Computed values

Q: What does G0W0 from r2SCAN (with r2SCAN's spin-orbit coupling added) give for GeSb2Se4 (R-3m)?
A: The calculated spin-orbit-corrected G0W0 minimum direct gap is 0.42 eV and the calculated offset of the smallest direct gap above the band gap in G0W0 with SOC is 0.00 eV.

Q: What does G0W0 from r2SCAN (with r2SCAN's spin-orbit coupling added) give for AcOCl (P4/nmm)?
A: The calculated spin-orbit-corrected G0W0 minimum direct gap is 6.45 eV and the calculated offset of the smallest direct gap above the band gap in G0W0 with SOC is 0.06 eV.

Task: estimate the G0W0 from r2SCAN (with r2SCAN's spin-orbit coupling added) result for Sr3Al2O6 (R3).
Answer: calculated spin-orbit-corrected G0W0 minimum direct gap 6.20 eV and calculated offset of the smallest direct gap above the band gap in G0W0 with SOC 0.08 eV

Task: estimate the G0W0 from r2SCAN (with r2SCAN's spin-orbit coupling added) result for ScSbTe3 (R3m, No. 160).
Answer: calculated spin-orbit-corrected G0W0 minimum direct gap 0.50 eV and calculated offset of the smallest direct gap above the band gap in G0W0 with SOC 0.00 eV

Task: estimate the G0W0 from r2SCAN (with r2SCAN's spin-orbit coupling added) result for In5P3S3 (Pmm2, No. 25).
Answer: calculated spin-orbit-corrected G0W0 minimum direct gap 1.87 eV and calculated offset of the smallest direct gap above the band gap in G0W0 with SOC 0.00 eV

Q: What does G0W0 from r2SCAN (with r2SCAN's spin-orbit coupling added) give for double perovskite Sr2AlTaO6 (Fm-3m)?
A: The calculated spin-orbit-corrected G0W0 minimum direct gap is 5.86 eV and the calculated offset of the smallest direct gap above the band gap in G0W0 with SOC is 0.00 eV.

Task: estimate the G0W0 from r2SCAN (with r2SCAN's spin-orbit coupling added) result for Pb5Bi2S8 (C2/m).
Answer: calculated spin-orbit-corrected G0W0 minimum direct gap 0.64 eV and calculated offset of the smallest direct gap above the band gap in G0W0 with SOC 0.00 eV

Task: estimate the G0W0 from r2SCAN (with r2SCAN's spin-orbit coupling added) result for ZnGa2GeN4 (I-42m).
Answer: calculated spin-orbit-corrected G0W0 minimum direct gap 3.19 eV and calculated offset of the smallest direct gap above the band gap in G0W0 with SOC 0.00 eV

Task: estimate the G0W0 from r2SCAN (with r2SCAN's spin-orbit coupling added) result for ScTaO4 (C2/m).
Answer: calculated spin-orbit-corrected G0W0 minimum direct gap 6.38 eV and calculated offset of the smallest direct gap above the band gap in G0W0 with SOC 0.00 eV

Task: estimate the G0W0 from r2SCAN (with r2SCAN's spin-orbit coupling added) result for CaCdSe2 (P-4m2, No. 115).
Answer: calculated spin-orbit-corrected G0W0 minimum direct gap 3.08 eV and calculated offset of the smallest direct gap above the band gap in G0W0 with SOC 0.04 eV

Q: What does G0W0 from r2SCAN (with r2SCAN's spin-orbit coupling added) give for Ca3MgTe4 (P4/mmm)?
A: The calculated spin-orbit-corrected G0W0 minimum direct gap is 2.71 eV and the calculated offset of the smallest direct gap above the band gap in G0W0 with SOC is 0.18 eV.

Task: estimate the G0W0 from r2SCAN (with r2SCAN's spin-orbit coupling added) result for Bi3InS6 (P21/m, No. 11).
Answer: calculated spin-orbit-corrected G0W0 minimum direct gap 1.50 eV and calculated offset of the smallest direct gap above the band gap in G0W0 with SOC 0.00 eV